DFT results

r2SCAN meta-GGA predicts that intermetallic NiPd5 in Cmmm has an on-site magnetic moment m_Ni of 1.26 Bohr magnetons.